{"compound": "SrAl2Ge2", "space_group": "P-3m1", "system": "r2SCAN lattice parameters and atomic positions", "method": "HSE06 + Boltzmann transport with a constant relaxation time", "remark": "the same calculation in r2SCAN missed its lab check on Hall coefficients for a constant mean free path; its Fermi surface is small, so slight doping could change this greatly; it has a gap, or nearly one, in some functional, so may be no metal; it may really have a gap in this method; the mean Hall coefficient's sign depends on the scattering that is assumed; so anisotropic that a polycrystal's value can lie far from the mean", "low-field Hall coefficient R_0 for H ∥ a at T = 295 K [×10⁻¹⁰ m³/C]": 240, "low-field ordinary Hall coefficient R_H at 295 K for B ∥ c [×10⁻¹⁰ m³/C]": 386, "ordinary ⟨R_H⟩ (295 K, B → 0, orientation average) [×10⁻¹⁰ m³/C]": 288}
{"compound": "bare Mo(110)", "system": "W atom (in F5W; bonded to 5 F, and to 2 Mo of the surface) of the adsorbed product of the step WF6 → WF5* + F*, coverage 0.89 per nm²", "method": "PBEsol ΔSCF on r2SCAN+rVV10 geometries", "remark": "not checked against measurements; the product may have lower forms; less sure for a transition metal in a compound", "ΔE_B(W 4f7/2) relative to W bound to 6 F in WF6(g), with the adsorbate-free work function φ added to the Fermi-referenced E_B [eV]": -7.66}
{"compound": "polar orthorhombic (Pca21) Hf0.5Zr0.5O2 with Sc on 6.25% of the cation sites and compensating vacancies on 1.56% of the O sites", "system": "epitaxially strained to the (001) plane of the polar phase at -3% biaxial strain, in its own lowest-energy orientation, single Hf15Zr15Sc2O63 SQS", "method": "r2SCAN+rVV10", "effective coordination number of O": 3.4, "d_mean(O), bond length [Å]": 2.124}
{"compound": "β-Si3N4", "system": "N-site vacancy complexed with Si-site Al, most favourable atomic arrangement for each defect charge", "method": "HSE06 hybrid DFT", "remark": "the supercell may bias an open shell's anisotropy; not checked against measurements", "linear strain dependence of the formation energy under in-plane biaxial tension on (001), defect charge -1, Fermi level pinned at the valence band edge [meV/%]": -31, "strain sensitivity of the defect formation energy under [100] uniaxial tensile stress, signed minimum over orientations (q = -1, Fermi level at VBM) [meV/%]": -110, "formation energy change per unit tensile strain under [100] uniaxial stress, highest value over orientations, q = -1, E_F at the valence band maximum [meV/%]": 45}
{"compound": "amorphous In-Zn-O with In:Zn = 1:5", "system": "O atom (bonded to 1 In and 2 Zn; 3.36 Å from the defect) at an O vacancy holding one H (charge +1; as H on metal; the missing O was bonded to 3 In; nearest metals In at 2.1 Å, In at 2.2 Å, In at 2.9 Å, In at 3.5 Å and Zn at 3.6 Å)", "method": "r2SCAN meta-GGA", "remark": "such values missed their lab check; a learned potential made the glass", "¹⁷O quadrupolar coupling constant C_Q [MHz]": 3.23, "EFG asymmetry parameter η": 0.49}
{"compound": "amorphous mixed oxide of indium, gallium and zinc in the atomic proportions 1:3:6", "system": "H atom (of a hydroxyl; nearest O at 0.994 and 1.74 Å; its O has Ga at 1.91 Å (which has 5 O), In at 2.23 Å (6 O), Zn at 2.24 Å (6 O)) at interstitial H (charge +1; as a hydroxyl; nearest metals Ga at 2.3 Å, Zn at 2.5 Å, In at 2.6 Å, In at 2.9 Å and Ga at 2.9 Å)", "method": "r2SCAN meta-GGA", "remark": "such values missed their lab check, which had only other elements; a learned potential made the glass", "²H quadrupole coupling constant C_Q [MHz]": 0.206, "EFG asymmetry parameter η": 0.06}
{"compound": "gas-phase dissociative ionization e⁻ + SnF(dmamp) → SnF + dmamp⁺ (rearranged) + 2 e⁻", "system": "dmamp: 1-dimethylamino-2-methyl-2-propoxo", "method": "B2GP-PLYP-D3(BJ)//ωB97X-D3(BJ)", "remark": "not checked against measurements", "thermochemical threshold at 0 K [eV]": 9.07}
{"compound": "low-density non-crystalline InGaZnO4 (mass density 5.24 g/cm³)", "system": "14 non-hydroxyl O atoms (those within 4 Å of the defect) at an O vacancy holding two H (charge +2; as one H on metal and a hydroxyl; the missing O was bonded to 2 Ga and 1 Zn; nearest metals Ga at 1.7 Å, Ga at 1.9 Å, In at 4.0 Å, Ga at 4.0 Å and Zn at 4.2 Å)", "method": "r2SCAN meta-GGA", "remark": "not checked against measurements; a learned potential made the glass; without the cell's charged background, about 0.2 eV higher per unit of positive charge", "mean O 1s binding energy shift in the initial-state approximation, relative to the same atoms without the defect [eV]": 0.18}
{"compound": "cubic BAs", "system": "B-site vacancy, total spin moment of 1 μB in the -2 charge state and 0 μB in the -3 charge state", "method": "HSE06 hybrid DFT", "remark": "such energies were too low in their lab check", "vertical emission energy for recombination of a conduction band electron with the defect in charge state -2 [eV]": 0.16, "vertical optical ionization energy, electron to the conduction band, initial charge state -3 [eV]": 0.40, "photon energy of vertical emission on hole capture at charge -3, if radiative [eV]": 1.42, "vertical photoionization energy for hole emission from charge state -2 [eV]": 1.67}
{"compound": "Fe", "space_group": "Im-3m", "system": "cleavage fracture on a (110) plane decorated with Ge_Fe substitutional defects, Ge coverage 4.55 atoms nm⁻² or 1 per 4 primitive 1×1 cells, no net cell charge, cleavage through a 1.97 Å interlayer gap", "method": "DFT (PBEsol)", "remark": "this method missed its lab check", "change in relaxed ideal work of fracture per Ge atom (energy at the new surface minus that in the bulk, negative if embrittling) [eV]": -1.34, "relative change in relaxed work of separation with respect to the pure crystal [%]": -16.6}
{"compound": "the reaction MoF* → Mo* + F* on Mo/Si-terminated tetragonal MoSi2(110)", "method": "harmonic transition-state theory on rev-vdW-DF2", "remark": "this method missed its lab check on barriers", "log10(k_f/s⁻¹) at 200 °C": 2.1, "log10(k_f/s⁻¹) at 300 °C": 3.9, "log10(k_f/s⁻¹) at 400 °C": 5.2, "log10 of the reverse rate constant in s⁻¹ at 300 °C, per site at unit coverages": 11.2}
{"compound": "splitting of CHCO* into co-products CH* and CO* on the (211) face of rhodium", "method": "RPBE//rev-vdW-DF2", "energy barrier for the surface reaction from the adsorbed initial state [eV]": 0.30}
{"compound": "CCCC adsorbed on Si-terminated TiSi2(111) (Strukturbericht C54)", "method": "rev-vdW-DF2", "remark": "the surface itself rearranges", "nearest-neighbour C_ads–Si_surf distance [Å]": 1.87, "nearest-neighbour C_ads–Ti_surf distance [Å]": 2.17, "largest C-C bond length inside the adsorbate [Å]": 1.47}
{"compound": "CoSi", "space_group": "P213", "system": "free-standing (111) nanofilm (thickness 1.27 nm), [1-21] transport at 300 K, 20 atomic planes, top and bottom surfaces differ, upper one terminated by Co and cut 0.71 Å above the nearest underlying Si plane", "method": "RPBE on rescaled r2SCAN geometries", "remark": "not checked against measurements; functionals differ widely on its moments", "ballistic conductance per unit width [G₀/nm]": 2.51, "specific ballistic conductance G_b/A [×10¹⁵ S/m²]": 0.151, "per-area ballistic conductance ratio (G/A)/(G/A)_bulk": 1.99, "conductivity relative to bulk at the same constant relaxation time": 1.39, "majority-spin ballistic conductance fraction G_maj/(G_maj + G_min) [%]": 33}
{"compound": "removal of one neutral NH2 fragment from the free Zr(NH2)2⁻ ion to leave Zr(NH2)⁻", "method": "ωB97M-V//ωB97X-D3(BJ)", "remark": "not checked against measurements", "dissociation energy D_0 [eV]": 4.30}
{"compound": "Ge", "system": "substitutional Mn dopant, most favourable atomic arrangement for each defect charge", "method": "HSE06 hybrid DFT", "remark": "it may have changed its form", "CTL (0/-1) from the valence band edge at -1% strain, [110] uniaxial loading, most favourable orientation [eV]": 0.057}